Calculated properties

According to transition-state theory on r2SCAN+rVV10, the reaction [C6H6N]* + AlHMe2 → Me* + [C6H6N]AlHMe* (AlHMe2 = hydridodimethylaluminium) at a full inhibitor layer of aniline (bound by aniline → C6H6N* + ½ H2; 4.5 per nm²), less one molecule per cell, on bare TiN(100) (1.78 nm² cell, gas at 10 Pa) (remark: not checked against measurements; a lower path may exist; from a constrained structure, not a true saddle; in the adsorbed product the ligand only bridges to the surface; its electronic state is in doubt; the top may be a constrained point on the way into the layer; the top of the way in, as none of the reaction's own was located; with estimated vibrations) has a log10 of the reverse rate constant in s⁻¹ at 250 °C of 2.9.
According to transition-state theory on rev-vdW-DF2//r2SCAN+rVV10, the reaction [C2H5O]* + HfCl4 → Cl* + [C2H5O]HfCl3 at a full inhibitor layer of ethanol (bound by EtOH → C2H5O* + ½ H2; 7.8 per nm²), less one molecule per cell, on distorted bare cubic TaN(100) surface (1.54 nm² cell, gas at 10 Pa) (remark: not checked against measurements; a higher saddle may lie on the way; an unconfirmed saddle; in the adsorbed product the ligand only bridges to the surface; its electronic state is in doubt; the ideal slab's distortion is peculiar to this cell; with estimated vibrations) has a log10 of the reverse rate constant in s⁻¹ at 250 °C of 7.1.
At the transition-state theory on optB88-vdW//r2SCAN+rVV10 level, the reaction [C4H9S]* + MoCl5 → Cl* + [C4H9S]MoCl4 at a full inhibitor layer of butanethiol (bound by BuSH → C4H9S* + ½ H2; 5.0 per nm²) on Mo(110) with a (2×1) array of threefold-coordinated O adatoms at a coverage of 0.5 ML (1.82 nm² cell, gas at 10 Pa) (remark: not checked against measurements; an unconfirmed saddle; each molecule is taken to wait as the bound ion; with estimated vibrations) shows a log10 of the reverse rate constant in s⁻¹ at 400 °C of 0.1 and a log10 of the reactive sticking coefficient at 400 °C of -6.6.
At the transition-state theory on r2SCAN+rVV10 level, the reaction Mo(NMe2)4 → C8H23MoN4* + H* (by C-H scission; Mo(NMe2)4 = tetrakis(dimethylamido)molybdenum) at a full inhibitor layer of aniline (bound by aniline → C6H6N* + ½ H2; 2.7 per nm²), less one molecule per cell, on clean (110) surface of tungsten (1.48 nm² cell, gas at 10 Pa) (remark: not checked against measurements; an unconfirmed saddle; with estimated vibrations) shows a log10 of the reverse rate constant in s⁻¹ at 250 °C of -1.2 and a log10 of the reactive sticking coefficient at 250 °C of -6.5.
According to transition-state theory on rev-vdW-DF2//r2SCAN+rVV10, the reaction Ru(PhEt)(Et-chd) → C16H21Ru* + H* (by C-H scission, with further changes of bonds; Ru(PhEt)(Et-chd) = (1-ethyl-1,4-cyclohexadiene)(ethylbenzene)ruthenium) on clean (001) surface of C54-type TiSi2 (1.57 nm² cell, gas at 10 Pa) (remark: this method missed its lab check on sticking probabilities; a lower path may exist; crowded by its periodic images; other bonds change too; the slab has a lower form) has a log10 of the reverse rate constant in s⁻¹ at 250 °C of 10.9 and a log10 of the reactive sticking coefficient at 250 °C of 0.0.
According to transition-state theory on r2SCAN+rVV10, the reaction C6H15OSi* + H2O → C6H16OSi + OH* at a full inhibitor layer of butyl(dimethylamino)dimethylsilane (bound by SiMe2(nBu)(NMe2) + H* → SiC6H15* + C2H7N; 2.5 per nm²) on amorphous HfO2 with 6.7 OH per nm² (1.19 nm² cell, gas at 10 Pa) (remark: this method missed its lab check on layers' densities and losses; crowded by its periodic images; one patch of a glass that a learned potential made; other bonds change too) has a log10 of the reverse rate constant in s⁻¹ at 250 °C of 11.9.
According to transition-state theory on optB88-vdW//r2SCAN+rVV10, the reaction Ru(PhEt)* + H2 → Ru(PhEt)(H2) (which leaves the surface, with the co-reactant's H-H bond parted) on amorphous Si3N4 with 4.3 NH2 and 4.3 NH per nm², carrying the product of Ru(PhEt)(Et-chd) → Ru(PhEt)* + Et-chd (1.16 nm² cell, gas at 10 Pa) (remark: not checked against measurements; a higher saddle may lie on the way; a lower path may exist; a spin crossing wasn't calculated; an upper limit; its edge-sharing tetrahedra may be unusually reactive; its electronic state is in doubt; one patch of a glass that a learned potential made; the precursor's own reaction is doubtful; the reference surface relaxed to a lower form; the slab has a lower form; the surface rearranged as it relaxed) has a log10 of the reverse rate constant in s⁻¹ at 250 °C of 6.9 and a log10 of the reactive sticking coefficient at 250 °C of -5.7.
At the transition-state theory on rev-vdW-DF2//r2SCAN+rVV10 level, the reaction Ru(tmm)(CO)3 → Ru(tmm)(CO)2* + CO (Ru(tmm)(CO)3 = tricarbonyl(trimethylenemethane)ruthenium) at a full inhibitor layer of aniline (bound by aniline + OH* → C6H6N* + H2O; 2.7 per nm²), less one molecule per cell, on model native oxide of Mo: a-MoO3, 4.1 OH nm⁻² (1.46 nm² cell, gas at 10 Pa) (remark: not checked against measurements; a structure isn't fully relaxed; from a constrained structure, not a true saddle; one patch of a glass that a learned potential made; with estimated vibrations) shows a log10 of the reverse rate constant in s⁻¹ at 250 °C of 5.6.
According to transition-state theory on optB88-vdW//r2SCAN+rVV10, the reaction C6H18NSi2* → CH2* + C5H16NSi2* at a full inhibitor layer of hexamethyldisilazane (bound by SiMe3(NHSiMe3) → Si2C6H18N* + ½ H2; 1.9 per nm²) on clean (0001) surface of ruthenium (1.57 nm² cell) (remark: r2SCAN+rVV10 missed its lab check on layers' densities and losses; the products may lie far above their lowest places; with estimated vibrations) has a log10 of the reverse rate constant in s⁻¹ at 250 °C of 8.3.
According to transition-state theory on HSE06-D3(BJ)//r2SCAN+rVV10, the reaction MoCl3(μ-O)* + H2 → MoHCl2(μ-O)* + HCl on Si(100)-(2×1), with one H on each dimer atom, carrying the product of MoOCl4 → MoOCl3* + Cl* (opening one of the surface's Si-Si bonds) (1.18 nm² cell, gas at 10 Pa) (remark: not checked against measurements; a lower path may exist; other bonds change too; the precursor's own reaction is doubtful) has a log10 of the reverse rate constant in s⁻¹ at 250 °C of 7.7.
According to transition-state theory on r2SCAN+rVV10, the reaction MoCl5 → MoCl4* + Cl* at a full inhibitor layer of (dimethylamino)trimethylsilane (bound by SiMe3(NMe2) → SiC5H14N* + H*; 2.7 per nm²) on CoSi2(111) terminating in a Si-Co-Si sandwich layer, without adsorbates (1.10 nm² cell, gas at 10 Pa) (remark: not checked against measurements; from a constrained structure, not a true saddle; includes a rearrangement of the surface; other bonds change too; the inhibitors move aside, over an unknown barrier; the top may be a constrained point on the way into the layer; with estimated vibrations) has a log10 of the reverse rate constant in s⁻¹ at 400 °C of 3.6.
At the transition-state theory on ωB97M-V//r2SCAN+rVV10 level, the reaction O-H* + MoO2(acac)2 → O-MoO2(acac)* + Hacac (MoO2(acac)2 = bis(acetylacetonato)dioxomolybdenum) at a full inhibitor layer of acetic acid (bound by AcOH + OH* → C2H3O2* + H2O; 5.4 per nm²) on OH-terminated amorphous Al2O3 (7.2 OH nm⁻²) (1.11 nm² cell, gas at 10 Pa) (remark: not checked against measurements; one patch of a glass that a learned potential made; the inhibitors move aside, over an unknown barrier; the reference layer relaxed to a lower form; the slab has a lower form; with estimated vibrations) shows a log10 of the reverse rate constant in s⁻¹ at 250 °C of 3.3 and a log10 of the reactive sticking coefficient at 250 °C of -25.2.
According to transition-state theory on r2SCAN+rVV10, the reaction O-H* + Hf(NMe2)4 → O-Hf(NMe2)3* + HNMe2 (Hf(NMe2)4 = tetrakis(dimethylamido)hafnium) at a full inhibitor layer of butylphosphonic acid (bound by BuPO3H2 → PC4H10O3* + H*; 2.8 per nm²), less one molecule per cell, on model of the native oxide film on cobalt, wurtzite CoO(0001) with bridging OH at a surface density of 5.7 nm⁻² (1.40 nm² cell, gas at 10 Pa) (remark: not checked against measurements; a product has no bond to the surface, and might desorb; from a constrained structure, not a true saddle; the true top may be higher; with estimated vibrations) has a log10 of the reverse rate constant in s⁻¹ at 250 °C of 4.1.
At the transition-state theory on optB88-vdW//r2SCAN+rVV10 level, the reaction [C4H9S]* + Hf(NMe2)4 → NMe2* + [C4H9S]Hf(NMe2)3 (Hf(NMe2)4 = tetrakis(dimethylamido)hafnium) at a full inhibitor layer of butanethiol (bound by BuSH → C4H9S* + H*; 4.4 per nm²), less one molecule per cell, on clean (010) surface of orthorhombic NiSi (Pnma, b < a and b < c) (1.13 nm² cell, gas at 10 Pa) (remark: not checked against measurements; from a constrained structure, not a true saddle; other bonds change too; the reference layer relaxed to a lower form; the slab has a lower form; with estimated vibrations) shows a log10 of the reverse rate constant in s⁻¹ at 250 °C of -9.8.
At the transition-state theory on optB88-vdW//r2SCAN+rVV10 level, the reaction AlMe2(OiPr) → AlMe(OiPr)* + Me* (AlMe2(OiPr) = isopropoxodimethylaluminium) on amorphous-like RuO2 layer on Ru(0001) with 3.8 surface OH per nm² (modelling Ru's native oxide) (1.57 nm² cell, gas at 10 Pa) (remark: r2SCAN+rVV10 missed its lab check on sticking probabilities; a higher saddle may lie on the way; a lower, reacted state exists; a structure isn't fully relaxed; its electronic state is in doubt; one patch of a glass that a learned potential made; the reference surface relaxed to a lower form) shows a log10 of the reverse rate constant in s⁻¹ at 250 °C of 7.8.
According to transition-state theory on r2SCAN+rVV10, the reaction MoCl5 → MoCl4* + Cl* on Co(0001), with a full layer of H in fcc hollows (0.84 nm² cell, gas at 10 Pa) (remark: this method missed its lab check on sticking probabilities; a product has no bond to the surface, and might desorb; another reaction may be faster; the saddle may be that of another motion) has a log10 of the reverse rate constant in s⁻¹ at 250 °C of 11.4.